DFT results

Calculations on an In atom (bonded to 4 O; 3.92 Å from the defect) at interstitial H (charge +1; as a hydroxyl; nearest metals Zn at 2.5 Å, In at 2.6 Å, In at 2.7 Å, Zn at 2.9 Å and In at 3.1 Å) in a-In–Ga–Zn–O with cation ratio In:Ga:Zn = 2:1:2 with LAK on r2SCAN geometries (remark: such values missed their lab check, which had only other elements; a learned potential made the glass) yield a quadrupole coupling C_Q of ¹¹⁵In of -160 MHz.